LiMgAuGe [No. 216] / GGA-PBE / atomic volume 16.8 A^3/atom
PoTe [R3] / r2SCAN+rVV10 / magnetic moment per atom 0.00 Bohr magnetons per atom
NaTlZn2F6 [No. 123] / r2SCAN+rVV10 / ΔHf -2.55 eV/atom
BaCaIrH5 [No. 129] / DD-r2SCANH with spin-orbit coupling / calculated band-gap energy 1.29 eV
AlSnF6 [No. 148] / r²SCAN / maximum magnetic moment on an individual atom 0.21 Bohr magnetons / magnetization 0.00 T / energy by which FM order is favored over the best competing order -31 meV per magnetic atom
Li2ZrI6 [No. 162] / r2SCAN+rVV10 / atomic volume 33.2 A^3/atom
CsTiF5 [No. 62] / r²SCAN / calculated band-gap energy 5.01 eV
CdSO4 [P3121] / r²SCAN / mass per unit volume 4.70 g/cm^3 / ΔE vs. competing phases 33 meV per atom / energy of cohesion 4.06 eV/atom [lab value: CdSO4 (Pmn21): density = 4.69 g/cm³ (293 K)]
KCrTi2O6 [C2/m] / r2SCAN+U / ΔHf -2.88 eV/atom
LaMnO3 [No. 62] / r2SCAN+U / maximum magnetic moment on an individual atom 3.48 Bohr magnetons / magnetization 0.77 T / abs(P(EF)) 100 % / energy by which FM order is favored over the best competing order 82 meV per magnetic atom [lab value: ordered moment = 3.87 μB (orthorhombic, for Mn)]
Li3Mn4Ni4Ge4 [No. 121] / r²SCAN / magnetic moment per atom 1.01 Bohr magnetons per atom
Mg3Sb2 [P-3m1] / HSEsol / ΔHf -0.49 eV/atom [lab value: formation enthalpy = -71.7 kcal/mol (298 K)]
ZnFeInO4 [No. 160] / r2SCAN+U, by a search for non-collinear orders / M_tot (noncollinear) 0.00 μB per formula unit
Ni2CoSe4 [No. 12] / r²SCAN / abs(P(EF)) 44 %
Sb3AsS6 [No. 26] / r2SCAN+D4 / magnetic moment per atom 0.00 Bohr magnetons per atom
TlLaMo2O8 [No. 82] / r2SCANh / atomic volume 15.3 A^3/atom